Computed values

At the HSE06 with spin-orbit coupling level, thenardite (sodium sulphate) (Fddd) shows a ΔEg (smallest vertical gap minus band gap, HSE06 with SOC) of 0.03 eV and a SOC-induced band gap narrowing (HSE06) of 0.00 eV.
At the HSE06 with spin-orbit coupling level, RuAl2 (I4/mmm) shows a ΔEg (smallest vertical gap minus band gap, HSE06 with SOC) of 0.73 eV and a SOC-induced band gap narrowing (HSE06) of -0.01 eV.
At the HSE06 with spin-orbit coupling level, As2TeSe2 (R-3m) shows a ΔEg (smallest vertical gap minus band gap, HSE06 with SOC) of 0.00 eV and a SOC-induced band gap narrowing (HSE06) of 0.06 eV.
According to HSE06 with spin-orbit coupling, herzenbergite (tin(II) sulfide) has a ΔEg (smallest vertical gap minus band gap, HSE06 with SOC) of 0.30 eV and a SOC-induced band gap narrowing (HSE06) of 0.02 eV.
According to HSE06 with spin-orbit coupling, tetragonal Ga4 Ge1 Sb2 Te1 (I-42m) has a ΔEg (smallest vertical gap minus band gap, HSE06 with SOC) of 0.00 eV and a SOC-induced band gap narrowing (HSE06) of 0.22 eV.
According to HSE06 with spin-orbit coupling, cubic Ge1 H6 K2 (Fm-3m) has a ΔEg (smallest vertical gap minus band gap, HSE06 with SOC) of 0.53 eV and a SOC-induced band gap narrowing (HSE06) of 0.00 eV.
At the HSE06 with spin-orbit coupling level, rhombohedral As2 S2 Te1 (R-3m) shows a ΔEg (smallest vertical gap minus band gap, HSE06 with SOC) of 0.00 eV and a SOC-induced band gap narrowing (HSE06) of 0.09 eV.
At the HSE06 with spin-orbit coupling level, orthorhombic magnesium metastannate (Pbca) shows a ΔEg (smallest vertical gap minus band gap, HSE06 with SOC) of 0.00 eV and a SOC-induced band gap narrowing (HSE06) of 0.00 eV.
At the HSE06 with spin-orbit coupling level, trigonal Ba1 Ca2 Sb2 (P-3m1) shows a ΔEg (smallest vertical gap minus band gap, HSE06 with SOC) of 0.49 eV and a SOC-induced band gap narrowing (HSE06) of 0.11 eV.
At the HSE06 with spin-orbit coupling level, Tl2Cu3GaSe4 (C222) shows a ΔEg (smallest vertical gap minus band gap, HSE06 with SOC) of 0.10 eV and a SOC-induced band gap narrowing (HSE06) of 0.15 eV.
According to HSE06 with spin-orbit coupling, AgMg2InTe4 (I-42m) has a ΔEg (smallest vertical gap minus band gap, HSE06 with SOC) of 0.00 eV and a SOC-induced band gap narrowing (HSE06) of 0.26 eV.
According to HSE06 with spin-orbit coupling, MgCrO4 (Cmcm) has a ΔEg (smallest vertical gap minus band gap, HSE06 with SOC) of 0.09 eV and a SOC-induced band gap narrowing (HSE06) of 0.00 eV.